Calculated properties

1. structurally distorted (100)-oriented cubic TaN with a bare surface, surface Ta atom (bonded to 5 N, and to Si of the adsorbate; 0.6 Å below the adsorbate-free surface's top heavy atom) beside reacted SiMe3Cl (split into C3H9Si (on Ta) and Cl (on Ta)), surface coverage 0.65 nm⁻²: RPBE ΔSCF on r²SCAN+rVV10 geometries (remark: its lab check passed, but had no case like this; the thin slab distorts; the surface is metastable, as it has a lower form; the slab is probably too thin, so it may be 0.4 eV off; its calibration, in a metal, may not carry over; other products may be lower) binding energy E_b of the tantalum 4f7/2 level with respect to the Fermi energy after calibration to one experimental line 23.53 eV